We ran HSE06 on the (V_O–Ga_Zr) defect complex in monoclinic zirconium dioxide (charge +2, spin 1/2, on the O site with 3 Zr at a mean 2.09 Å, about C1 symmetry, nucleus: Zr with 7 O at 2.04 to 2.28 Å, 4.7 Å from the atom with the most spin) and found that its quadrupole coupling eQVzz/h of ⁹¹Zr is -29.8 MHz, its field-gradient asymmetry η is 0.13, its net spin on the atom (in its Voronoi cell) is 0.002 electrons, its net p spin on the atom (in its PAW sphere) is 0.001 electrons and its net d spin on the atom (in its PAW sphere) is 0.001 electrons.